monoclinic Ca4PrO(BO3)3 (Cm) by HSE06+D3 (remark: of the electrons alone, at long wavelengths) -> refractive index 1.71, birefringence 0.0328
orthorhombic BaGd2ZnO5 (Pnma) by RPBE (remark: of the electrons alone, at long wavelengths) -> refractive index 2.18, birefringence 0.0321
monoclinic BaGa2Ge2O8 (P21/c) by BLYP (remark: of the electrons alone, at long wavelengths) -> refractive index 1.74, birefringence 0.0275
B1 PbS, at the r2SCAN+rVV10 geometry by r2SCAN+rVV10 with independent particles and G0W0's gap (remark: at long wavelengths) -> refractive index 3.65, birefringence 0.000; vs observed: refractive index = 3.9 (at 589 nm)